Computed values

With r2SCAN, we obtain for tetragonal NbW5Mo4 (P4/mmm, tetragonal) an absorption of a small sphere in water (400 to 700 nm) of 10 μm²/μm³ and an absorption of a small sphere in water (700 to 1350 nm) of 4.4 μm²/μm³.